Simulation summary

WC run on Sr2Sb(100) (I4/mmm), 9.9 Å thick (remark: doubtful: it includes the strain energy of another functional's geometry) finished: surface energy = 0.63 J/m²
AM05 run on Ca8BiSb5 (I-4), Sn dopant on a Sb site (site 1 of 2), sublattice concentration 1/10 finished: density of states within about 0.4 eV of the Fermi level = 0.536 states/eV per atom
HSE run on aragonite calcium carbonate(001), 11.9 Å thick finished: mean distance to the nearest neighbour = 1.496 Å, distance between the film's outermost nuclei = 10.76 Å, shortest distance between two atoms = 1.258 Å
GGA-PBEsol run on MgAg2SiTe4 (I-42m) finished: volume = 30.4 Å³ per atom
r²SCAN run on In2Al3P3As2 (Cm), Sn dopant on a P site (next to 4 Al), 16.7% Sn doping finished: lattice constant a = 13.68 Å, lattice constant b = 4.051 Å, lattice constant c = 10.07 Å, mean distance from the doped site to its 4 nearest neighbours = 2.644 Å, change in volume per atom = 4.113 %
r²SCAN run on cesium hexafluorobromate (R-3m), Te dopant on a Br site, sublattice concentration 1/4 finished: net spin moment of the cell = 1 μB, largest spin moment on one atom = 0.237 μB
MACE-MPA-0 (machine-learned potential) run on VNb2TaO8 (Imm2) (remark: not the ground state) finished: volume = 12.1 Å³ per atom
WC run on MnFe3PtNi3 (P4mm), (110) surface, 9.2 Å film finished: net magnetic moment = 1.86 μB per atom
GGA-PBEsol run on Mg2Zn8Se2Te3S5 (Pm) finished: density = 4.600 g/cm³, mean distance to the nearest neighbour = 2.400 Å, lattice constant a = 6.951 Å, lattice constant b = 4.035 Å, lattice constant c = 16.53 Å, β of the conventional cell = 97.80 °
GGA-PBEsol run on TaNbNi (Fddd), (010) surface, 8.4 Å film finished: work function = 4.34 eV
HISS run on IrNiO4 (P2/c), (001) surface, 10.0 Å film finished: largest spin moment on one atom = 1.667 μB
HSE run on Y2IrAl3 (P63/mmc) finished: density of states within about 0.4 eV of the Fermi level = 0.289 states/eV per atom
PET-OMat-S (machine-learned potential) run on InZnBr3 (P1), Au substituting for Zn (site 1 of 2), 1 in 6 finished: substitution energy = 2.09 eV
r2SCAN+rVV10+SOC run on Y8Ge5Te (I-4), Bi dopant on a Ge site (site 1 of 2), sublattice concentration 1/10 finished: density of states within about 0.4 eV of the Fermi level = 0.708 states/eV per atom
vdW-DF2 run on Mg2IrCu3 (R-3m), neutral Ir-on-Mg antisite defect, 24-site supercell finished: density of states within about 0.4 eV of the Fermi level = 0.473 states/eV per atom
GGA-PBEsol run on Ca4Ga2Al(0001) (R-3m), 16.7 Å thick finished: surface energy = 0.47 J/m²
GGA-PBEsol run on MgCu4Bi (F-43m), Pt dopant on a Cu site, sublattice concentration 1/16 finished: density of states within about 0.4 eV of the Fermi level = 0.332 states/eV per atom
GGA-PBEsol run on Mn2Rh6B(111) (Fm-3m), 13.4 Å thick finished: net magnetic moment = 0.81 μB per atom
WC run on FeCoSi (Pnma) finished: density of states within about 0.4 eV of the Fermi level = 1.159 states/eV per atom, spin polarisation near the Fermi level = -23.72 %, largest spin moment on one atom = 1.074 μB
r²SCAN run on Al2S2Se (I41md) finished: hole mass (harmonic mean over directions) = 1.915 m_e, shear modulus (Hill average) = 22.81 GPa, Young's modulus (Hill average) = 55.50 GPa, elastic constant C11 = 79.82 GPa, elastic constant C12 = 10.74 GPa, elastic constant C13 = 14.76 GPa
HSE run on In3Al5PAs7 (Cm), Zn substituting for Al (site 2 of 5), 1 in 15 (remark: doubtful: it includes the strain energy of another functional's geometry) finished: substitution energy = 1.43 eV
GGA-PBEsol run on W2RuNi, (100) slab, approximately 8 Å in thickness, {110}-oriented in the parent tetragonal frame, iridium in place of the outermost nickel finished: density of states within about 0.2 eV of the Fermi level = 1.024 states/eV per atom
v2-sregTM run on NbCo4Ni (F-43m), neutral Nb-on-Co antisite defect, 24-site supercell finished: density of states within about 0.4 eV of the Fermi level = 1.194 states/eV per atom, spin polarisation near the Fermi level = -47.32 %, net spin moment of the cell = 16.33 μB, largest spin moment on one atom = 1.415 μB
r2SCAN+D3(BJ) run on HfTi4Te10 (P-3m1), S substituting for Te (site 5 of 5), 1 in 30 finished: density of states within about 0.4 eV of the Fermi level = 0.450 states/eV per atom